r2SCAN+rVV10 predicts that the band of the Si-H stretch of SiH3 bonded to Si (one mode per cell) at the reacting site after the step SiH3Cl(g) → SiH3* + Cl* (at two bonded surface atoms (bare Si and bare Si)) on otherwise H-saturated Si(110) surface (cell area 1.3 nm²) (remark: the product may have lower forms) has a harmonic vibrational wavenumber ν̃ of 2244 cm⁻¹, an anharmonic vibrational frequency in the Morse approximation of 2167 cm⁻¹ and a harmonic band position after H → D exchange of 1618 cm⁻¹.

HSE06 at r2SCAN's lattice predicts that the H<sub>i</sub>–B<sub>Al</sub> pair in aluminium nitride (AlN) (charge -1, Cs symmetry, local vibrational mode: the highest of 5, mainly a stretch of B-H) has an ω<sub>harm</sub> of 2439 cm⁻¹.

DFT (PBEsol) gives the band of the bend of GeH bonded to four Ge (2 modes per cell) at the reacting site after the step GeH3* → GeH* + H2(g) (at two bonded surface atoms (Ge-GeH3 and Ge-H)) on otherwise H-saturated Ge(110) surface (cell area 1.4 nm²) (remark: the product may have lower forms) an intensity-weighted centroid of the harmonic frequencies of 538 cm⁻¹.

ωB97X-D3(BJ) predicts that gaseous PH2I⁺ (doublet, cation of: iodophosphine) has a harmonic frequency 1 of 6 (lowest to highest) of 441 cm⁻¹, a harmonic frequency 2 of 6 (lowest to highest) of 582 cm⁻¹, a harmonic frequency 3 of 6 (lowest to highest) of 677 cm⁻¹, a harmonic frequency 4 of 6 (lowest to highest) of 1059 cm⁻¹, a harmonic frequency 5 of 6 (lowest to highest) of 2496 cm⁻¹ and a harmonic frequency 6 of 6 (lowest to highest) of 2538 cm⁻¹.

r2SCAN meta-GGA gives the Mg<sub>Si</sub> defect in beta-trisilicon tetranitride (charge 0, Cs symmetry, local vibrational mode: the highest of 6, mostly of atoms other than the defect's Mg) (remark: a nearby empty level may soften the modes too much; may lie within the host's longitudinal optical band) an ω<sub>harm</sub> of 1170 cm⁻¹.

r2SCAN+rVV10 predicts that the band of the bend of OH bonded to three Y (the lower in wavenumber of 2 such; 6 modes per cell) on Y<sub>2</sub>O<sub>3</sub>(111) (bixbyite, hydroxylated, 3.1 bridging OH/nm²) (cell area 1.9 nm²) (remark: such values missed their lab check in r2SCAN+rVV10) has an intensity-weighted centroid of the harmonic frequencies of 502 cm⁻¹ and a harmonic band position after H → D exchange of 368 cm⁻¹.

r2SCAN+rVV10 predicts that the band of the bend of OH bonded to two Zr (the lower in wavenumber of 2 such; 2 modes per cell) at the reacting site after the step O-H* + HfCl4 → O-HfCl3* + HCl on hydroxyl-covered monoclinic ZrO<sub>2</sub>(-111) with 4.5 bridged OH groups per nm² (cell area 1.3 nm²) (remark: such values missed their lab check in r2SCAN+rVV10; the product may have lower forms) has an intensity-weighted centroid of the harmonic frequencies of 718 cm⁻¹ and a harmonic band position after H → D exchange of 530 cm⁻¹.

rev-vdW-DF2 gives the band of the symmetric C-H stretch of CH3 bonded to Si (2 modes per cell) at the reacting site before the step O-H* + O-SiMe2(NMe2)* → (O)2SiMe2* + HNMe2 (earlier: SiMe2(NMe2)2 binds at O-H and loses NMe2 as HNMe2) on a-SiO<sub>2</sub> surface at a coverage of 4.1 OH/nm² (cell area 1.5 nm²) (remark: such values missed their lab check in r2SCAN+rVV10; one small patch, and a learned potential made the glass) an intensity-weighted centroid of the harmonic frequencies of 2940 cm⁻¹.